compound & space group & case & method & defect formation enthalpy ΔHf [eV] \\
\hline
Hf₄Zr₂CN₅ & C2/m, #12 & point defect V_N⁰ (site 3 of 3), 36-atom cell, from the pure elements & SevenNet-0 (machine-learned potential) & 3.22 \\